Simulation summary

At the BEEF-vdW level, Ti<sub>2</sub>Sn in Cmcm (remark: doubtful: it includes the strain energy of another functional's geometry) shows a formation energy per atom of -0.3 eV/atom. According to PBEsol, YBiO<sub>3</sub> in R-3 has a formation energy per atom of -2.4 eV/atom. At the r2SCAN+D3(BJ)-ATM level, CdZn4S2Te3 in Cm shows a formation energy per atom of -0.7 eV/atom. According to PET-OMat-S (machine-learned potential), Ti<sub>2</sub>TaNb<sub>8</sub> in C2/m has a formation energy per atom of 0.0 eV/atom. At the PBEsol level, Li<sub>5</sub>CuSb<sub>2</sub>S<sub>8</sub> in P1 shows a formation energy per atom of -0.7 eV/atom. At the r²SCAN level, MnRuIn<sub>2</sub>Sn<sub>2</sub> in P42<sub>1</sub>2 (remark: doubtful: it includes the strain energy of another functional's geometry) shows a formation energy per atom of -0.1 eV/atom. According to MACE-MPA-0 (machine-learned potential), Cu<sub>2</sub>HgSnS<sub>4</sub> in I-42m has a formation energy per atom of -0.3 eV/atom. According to r2SCAN+D4, Cu<sub>3</sub>Ag<sub>3</sub>O<sub>2</sub> in P1 (remark: doubtful: it includes the strain energy of another functional's geometry) has a formation energy per atom of -0.2 eV/atom. At the PBEsol level, Ti<sub>2</sub>GeN in R-3m shows a formation energy per atom of -1.3 eV/atom. According to BEEF-vdW, ZrAuIn in P-62m (remark: doubtful: it includes the strain energy of another functional's geometry) has a formation energy per atom of -0.3 eV/atom. At the r2SCAN+D4 level, CdBeHg<sub>2</sub>Te<sub>4</sub> in I-42m (remark: doubtful: it includes the strain energy of another functional's geometry) shows a formation energy per atom of -0.3 eV/atom. At the r2SCAN+D3(BJ) level, a two-dimensional crystal of NbTe<sub>2</sub> (niobium ditelluride) in P-6m2 (1 layer) shows a formation energy per atom of -0.4 eV/atom. At the r²SCAN level, SrLa<sub>5</sub>In<sub>4</sub> in P4/mmm shows a formation energy per atom of -0.5 eV/atom. According to SOGGA, Ba3SiI2 in Fddd (remark: doubtful: it includes the strain energy of another functional's geometry) has a formation energy per atom of -1.2 eV/atom. According to PET-OMat-S (machine-learned potential), CuZnAs in P6<sub>3</sub>mc has a formation energy per atom of 0.0 eV/atom. According to LDA, Pd<sub>7</sub>Sn<sub>4</sub>Pb<sub>4</sub> in Pm (remark: doubtful: it includes the strain energy of another functional's geometry) has a formation energy per atom of -0.3 eV/atom. At the SevenNet-0 (machine-learned potential) level, Ti<sub>3</sub>WCo<sub>2</sub> in P4/mmm shows a formation energy per atom of -0.4 eV/atom. According to r2SCAN+D3(BJ), a sheet of InSnSe3 in P-31m (1 layer) has a formation energy per atom of -0.4 eV/atom. At the MACE-MPA-0 (machine-learned potential) level, Na<sub>2</sub>NiSe<sub>2</sub> in Cmc2<sub>1</sub> shows a formation energy per atom of -0.7 eV/atom. At the AM05 level, SrAs<sub>2</sub>Se<sub>2</sub>S<sub>2</sub> in P1 shows a formation energy per atom of -0.6 eV/atom. At the LDA level, TiCu<sub>2</sub>F<sub>8</sub> in P-3m1 (remark: doubtful: it includes the strain energy of another functional's geometry) shows a formation energy per atom of -2.4 eV/atom. At the BEEF-vdW level, HfZrIn<sub>2</sub>N<sub>4</sub> in Imma (remark: doubtful: it includes the strain energy of another functional's geometry) shows a formation energy per atom of -0.6 eV/atom. According to TM, SrCaLa2Ag2Te6 in Pm has a formation energy per atom of -1.3 eV/atom. According to mBEEF, TiPtO<sub>4</sub> in I4<sub>1</sub>md (remark: doubtful: it includes the strain energy of another functional's geometry) has a formation energy per atom of -2.0 eV/atom. At the PET-OMat-S (machine-learned potential) level, Au<sub>3</sub>AgSn<sub>3</sub> in R-3 shows a formation energy per atom of -0.1 eV/atom. According to r2SCAN+rVV10+SOC, MgHg<sub>2</sub>S<sub>3</sub> in Cmc2<sub>1</sub> (remark: doubtful: it includes the strain energy of another functional's geometry) has a formation energy per atom of -0.7 eV/atom. At the PET-OMAD-S (machine-learned potential) level, CdZn<sub>4</sub>Se<sub>4</sub>Te in I-4m2 shows a formation energy per atom of -0.6 eV/atom. At the MACE-MPA-0 (machine-learned potential) level, PdNi<sub>4</sub>In in F-43m shows a formation energy per atom of -0.1 eV/atom. At the r²SCAN level, BiSbGeO<sub>5</sub> in Cm shows a formation energy per atom of -1.6 eV/atom. At the PBEsol level, Na<sub>2</sub>TiF<sub>6</sub> (sodium hexafluorotitanate) in P-31m shows a formation energy per atom of -3.2 eV/atom. At the SevenNet-0 (machine-learned potential) level, BaMg<sub>3</sub> in P6<sub>3</sub>/mmc shows a formation energy per atom of 0.0 eV/atom. According to HSE06, VAu<sub>3</sub> in P4/nmm (remark: doubtful: it includes the strain energy of another functional's geometry) has a formation energy per atom of 0.0 eV/atom.